Computed values

[r²SCAN] amorphous Ni64Zr19Ti17 (remark: a learned potential made the glass): density = 7.674 g cm⁻³, mean coordination number = 12.0, bond length (mean) = 2.672 Å, formation energy E_f = -0.324 eV per atom
[r²SCAN] a-Si48N47H5 (density 2.860 g/cm³) (remark: a learned potential made the glass): static k value = 9.88
[r²SCAN] amorphous 68.4TiO2–19.7Ta2O5–11.8Al2O3 (mol%) (remark: a learned potential made the glass): static k value = 21.2
[r2SCAN with HSE06's shift] amorphous 61.5SnO2–18.3Ga2O3–20.1WO3 (mol%) (remark: a learned potential made the glass): calculated optical band gap E_g from the Tauc plot = 3.45 eV, n(633 nm) = 2.028
[r2SCAN+rVV10] a-Ge45S33Te22 (remark: a learned potential made the glass): density = 4.319 g cm⁻³, modulus of elasticity in tension = 26.3 GPa, mean coordination number = 2.88, bond length (mean) = 2.466 Å, formation energy E_f = -0.0994 eV per atom
[a learned potential] amorphous Si68Y18Al14 oxynitride with 34% N: density = 3.192 g cm⁻³, total atomic number density = 78.52 atoms/nm³, average cation coordination = 4.472
[r2SCAN+rVV10] a-Ge50Sb11Se20Te19 (remark: a learned potential made the glass): density = 5.250 g cm⁻³, modulus of elasticity in tension = 33.9 GPa, mean coordination number = 3.14, bond length (mean) = 2.586 Å, formation energy E_f = 0.0200 eV per atom
[r2SCAN with HSE06's shift] a-La0.74Hf0.15Y0.11O1.372N0.136 (remark: a learned potential made the glass): calculated optical band gap E_g from the Tauc plot = 3.66 eV, n(633 nm) = 2.138
[r2SCAN with HSE06's shift] amorphous Ge22Se64Te14 (remark: a learned potential made the glass; this method failed a lab check: Tauc gap, between like materials): calculated optical band gap E_g from the Tauc plot = 1.38 eV
[r2SCAN with HSE06's shift] amorphous 87Ta2O5–13Sc2O3 (mol%) (remark: a learned potential made the glass): calculated optical band gap E_g from the Tauc plot = 4.71 eV, n(633 nm) = 2.066
[r2SCAN+rVV10] amorphous La79Y21 oxynitride with 38% N (remark: a learned potential made the glass): density = 5.873 g cm⁻³, modulus of elasticity in tension = 72.1 GPa, average cation CN = 5.47, bond length (mean) = 2.434 Å, formation energy E_f = -2.74 eV per atom
[r²SCAN] amorphous 90.1SiO2–9.9P2O5 (mol%) (remark: a learned potential made the glass): static k value = 4.06
[r²SCAN] a-Al0.59Si0.41O0.817N0.592 (remark: a learned potential made the glass): static k value = 7.96
[r²SCAN] amorphous 56.2ZnO–31.5HfO2–12.4In2O3 (mol%) (remark: a learned potential made the glass): static k value = 15.8
[r2SCAN+rVV10] amorphous 70SiO2–23ZrO2–7CaO (mol%) (remark: a learned potential made the glass): density = 2.965 g cm⁻³, modulus of elasticity in tension = 76.0 GPa, average cation CN = 4.57, bond length (mean) = 1.832 Å, formation energy E_f = -3.13 eV per atom
[r2SCAN+rVV10] amorphous Al47Hf35Si18 oxide (remark: a learned potential made the glass): density = 5.477 g cm⁻³, modulus of elasticity in tension = 121 GPa, average cation CN = 5.06, bond length (mean) = 1.912 Å, formation energy E_f = -3.33 eV per atom